{"compound": "TaMnPd6", "space_group": "P4/mmm, no. 123", "method": "PBEsol", "remark": "without LO-TO splitting", "highest-frequency Γ mode without LO–TO splitting [cm⁻¹]": 218}
{"compound": "Al8PAs5Sb2", "space_group": "R3m, no. 160", "system": "+1% biaxial strain parallel to (11-20), zero out-of-plane strain", "method": "PBEsol", "remark": "doubtful", "electron effective mass m* [mₑ]": 0.34}
{"compound": "C20H16Br2", "space_group": "P-1, no. 2", "system": "(001)-plane biaxial strain: +0.75%", "method": "HSE06+D3", "d_max from C to its first coordination shell [Å]": 1.485, "strain perpendicular to the (001) plane [%]": -0.902}
{"compound": "cubic perovskite lanthanum scandium oxide", "space_group": "Pm-3m, no. 221", "method": "PBEsol", "lowest ω_opt(Γ) (< 0 if imaginary) [cm⁻¹]": -159.3}